Crystal & Symmetry & Case & Method & Remark & Result \\
\hline
CH3NHCH2(a) → CH3NHCH(a) + H(a) on CoSi2(110)-Co/Si & - & - & r²SCAN+rVV10//rev-vdW-DF2 & not checked against measurements & ΔE_rxn (species adsorbed separately) 0.23 eV \\
amorphous indium zinc oxide with an atomic In:Zn ratio of 1:1 & - & Zn atom (bonded to 4 O; 3.74 Å from the defect) at an O vacancy with one H 2.3 Å away (charge -1; as H on metal; the missing O was bonded to 1 In and 3 Zn; the metals nearest to the vacant site are In at 1.9 Å, Zn at 2.0 Å, Zn at 2.2 Å, Zn at 2.2 Å and In at 3.0 Å) & DFT (r2SCAN) & such values missed their lab check; a learned potential made the glass; it may ionize in a larger cell; metals trap two of the electrons, and in HSE06 such forms are almost never as stable as charge +1 & ⁶⁷Zn quadrupole coupling C_Q (eQV_zz/h) -22.2 MHz; EFG asymmetry parameter η 0.64 \\
Si & Fd-3m, no. 227 & Rh_Si at the perfect screw dislocation, Burgers vector 1/2⟨110⟩, line along ⟨110⟩, core structure: glide set, reconstructed with a double period, one defect per 15.4 Å of line & DFT (r2SCAN) & this method missed its lab check & binding energy to the dislocation (positive = attractive) at a Fermi level 0.21 eV above the VBM 0.67 eV; binding energy to the dislocation (positive = attractive) at a Fermi level 0.57 eV above the VBM 1.25 eV \\
gaseous Ir(CH3O)3F3 & - & - & PBE0-D3(BJ)//ωB97X-D3(BJ) & the doublet is spin-contaminated, so the true gap may be twice this; strong spin-orbit coupling is left out & doublet–quartet gap, E_doublet − E_quartet 17.5 kJ/mol \\
aqueous cleavage of the Si-B bond of SiF3-BH3⁻ (a cluster model of boron-doped silicon) by HF & - & 3 added explicit waters, c(etchant) = 1 mol/L, along the associative path & LC-ωPBE-D3(BJ)/SMD//B3LYP-D4 & this method missed its lab check & reactant-complex free energy at 25 °C, referenced to the free reactants 35.1 kJ/mol; free-energy difference at 25 °C (first intermediate, an adduct, minus separated reactants) 80.9 kJ/mol; TS2 free energy referenced to the free reactants (H-transfer step, T = 25 °C) 118.8 kJ/mol; ΔG of the second intermediate vs. separated reactants (adduct, 25 °C) -7.1 kJ/mol; Gibbs free energy of TS3 (Si-B bond cleavage) relative to the separated reactants at 25 °C 27.6 kJ/mol; relative Gibbs energy of the post-reaction complex (25 °C, separated reactants as zero) -41.0 kJ/mol \\
CN adlayer on the Al-terminated NiAl (100) facet & - & lateral cell area: 1.0 nm² & rev-vdW-DF2 & the surface itself rearranges; at best metastable in rev-vdW-DF2 & work function Φ at 10.0 nm⁻² 7.45 eV; q_Bader per adsorbate (average, 10.0 nm⁻²) -1.00 e; work function Φ at 12.1 nm⁻² 8.28 eV; q_Bader per adsorbate (average, 12.1 nm⁻²) -0.94 e \\
monoclinic ZrO2 & P21/c & C on O's site next to Nb on Zr's site, charge -2, spin 1/2, on the O site with 4 Zr at a mean 2.21 Å, about C1 symmetry, nucleus: Zr with 6 O at 2.08 to 2.30 Å and 1 C at 2.15 Å, 3.3 Å from the atom with the most spin & PBEsol on HSE06 geometries & hardly checked against measurements for such a metal; the isotropic part lacks core polarization & b(⁹¹Zr) (axial hf coupling, A∥ = a + 2b) 0.37 MHz \\
diffusion of carbon atoms along the Σ9 coincidence-site-lattice symmetric tilt boundary (114)[1-10] in fcc copper & - & - & DFT (PBEsol) & the same calculation in r2SCAN missed its lab check & ΔE for moving the solute from its most stable bulk Cu site to the segregation site (negative = downhill) -0.57 eV \\
(001)-oriented monoclinic HfO2 on amorphous SiO2 & - & O atom (bonded to 2 Hf at 1.90 to 1.92 Å with an angle of 141°; 2.7 Å from the defect's centre; 0.7 Å into the monoclinic HfO2 from the interface) at an O vacancy (charge 0; 3.4 Å into the monoclinic HfO2 from the interface) in a stack & PBEsol ΔSCF on HSE06 geometries & atoms' shifts narrowly missed their lab check; one small model of the interface & O 1s XPS peak shift on the binding-energy scale, measured from the mean position inside the defect-free monoclinic-phase HfO2 -0.71 eV; O 1s initial-state BE shift relative to the average for atoms inside pristine monoclinic HfO2 -0.72 eV; screening part of the O 1s XPS chemical shift, measured from the mean line position within the monoclinic HfO2 with the defect absent 0.01 eV \\
W on Ga's site with added H near the interface of amorphous Al2O3 on β-Ga2O3(-201) & - & 0.3 Å into the β-Ga2O3 from interface 1 & TASK & one site in one model; not checked against measurements & (+1/0) CTL referenced to the VBM of β-Ga2O3 3.29 eV \\
Y,Gd-codoped polar orthorhombic (Pca2_1) ZrO2 with Y on 3.12% and Gd on 3.12% of the cation sites and compensating vacancies on 1.56% of the O sites & - & 0 GPa, one Zr30YGdO63 quasirandom supercell, spatially uniform +P to −P switching, cross-plane oxygen motion through Pbcm & DFT-LDA & the same calculation in r2SCAN+rVV10 missed its lab check; real films switch at far lower fields & intrinsic coercive field for forward switching, from the steepest slope of the energy path 15.8 MV/cm; backward intrinsic coercive field (maximum-slope estimate from the switching path) 14.7 MV/cm \\
InAl3As4 & P-43m & Se on As's site, an ordered alloy & r²SCAN with HSE06 band edges + a hydrogenic model with r²SCAN's band mass & this method missed its lab check & (+/0) thermodynamic transition level above the valence band edge 2.10 eV; (+/0) thermodynamic transition level below the conduction band edge 0.05 eV \\
2H-MoS2 & - & substitutional O impurity at the S site neighboring a substitutional Ti impurity at the Mo site, 2H polytype, at the measured lattice, charge -2, Cs symmetry, local vibrational mode: the highest of 3 & RPBE & - & harmonic frequency ω 529 cm⁻¹ \\
ZnO & - & substitutional N impurity at the O site neighboring an interstitial Li atom, charge +1, spin 1/2, about Cs symmetry, nucleus: O with 4 Zn at 1.94 to 2.01 Å, 3.24 Å from the atom with the most spin, mean of 2 alike & hybrid DFT (HSE06) & - & isotropic part of the ¹⁷O hyperfine tensor -5.37 MHz; electron–nuclear dipolar coupling constant T for ¹⁷O (A∥ = A_iso + 2T) -5.78 MHz; nuclear quadrupole coupling constant of ¹⁷O -0.68 MHz; EFG asymmetry parameter η 0.16; N↑ − N↓ in the atom's Voronoi cell 0.031 electrons; net s-electron spin within the atom's projector augmented-wave sphere 0.001 electrons \\
corundum (Al2O3) & - & substitutional C impurity at the O site neighboring a substitutional Ca impurity at the Al site, charge 0, spin 1/2, about C1 symmetry, nucleus: Ca with 5 O at 2.10 to 2.48 Å and 1 C at 2.31 Å, part of the defect, 2.31 Å from the atom with the most spin & r²SCAN on HSE06 geometries & this charge is never the stable one & ⁴³Ca quadrupolar coupling constant C_Q -5.33 MHz; N↑ − N↓ in the atom's Voronoi cell 0.005 electrons \\
amorphous In-Ga-Zn-O (In:Ga:Zn = 1:1:4) & - & In atom (bonded to 5 O; to 6 O without the defect; 2.44 Å from the defect) at an O vacancy (charge +2; the missing O was bonded to 1 In and 3 Zn; nearest metals Zn at 1.8 Å, Zn at 2.0 Å, Zn at 2.2 Å, In at 2.4 Å and Ga at 3.5 Å) & LAK on r²SCAN geometries & such values missed their lab check, which had only other elements; a learned potential made the glass & ¹¹⁵In C_Q -245 MHz \\